RuO(CH2CHCHCH2) adsorbed on Ru(0001) was studied in rev-vdW-DF2, where its shortest bond from adsorbate Ru to surface Ru equals 2.35 Å, its shortest bond from adsorbate C to surface Ru equals 2.16 Å, its shortest bond from adsorbate H to surface Ru equals 2.01 Å, its shortest bond from adsorbate O to surface Ru equals 1.98 Å, its longest C-C bond length within the adsorbate equals 1.47 Å and its Ru-C bond length within the adsorbate equals 2.09 Å.